Computed values

Q: What does DFT-r2SCAN give for BaCaAu2P2 (space group P-3m1)?
A: The lowest ω_opt(Γ) (< 0 if imaginary) is 57.06 cm-1.